Ga5AlAs6 (space group P3m1, No. 156); GGA-PBEsol; bulk modulus 71 GPa
Mo4MnFeB4 (space group P4/m, No. 83); GGA-PBEsol; lattice constant a 5.723 Å; lattice constant c 3.140 Å; density 8.684 g/cm³; mean distance to the nearest neighbour 2.121 Å